Calculated properties

bromine-assisted abstraction NH$_{3}$* + Br* → NH$_{2}$* + HBr* on Mo(110) precovered with 6.2 Br per nm², 1.12 nm² cell
functional: r2SCAN+rVV10//rev-vdW-DF2
remark: the same calculation in rev-vdW-DF2 missed its lab check on clean surfaces' barriers; the barrier may be too high, as the path starts above the reactants' lowest state
activation energy relative to the separately adsorbed reactants: 2.33 eV
E$_{a}$ of the reverse step, with the products adsorbed apart as the reference: 0.57 eV

reaction Ir(chd)* + O* → Ir* + cyclo[CH(O)CHCH2CH2CHCH]* on Ir(211), chd: 1,3-cyclohexadiene
functional: optB88-vdW//rev-vdW-DF2
remark: the same calculation in rev-vdW-DF2 missed its lab check; the barrier may be far too high, as the path may not begin at the reactant's lowest pose
activation energy relative to the separately adsorbed reactants: 3.51 eV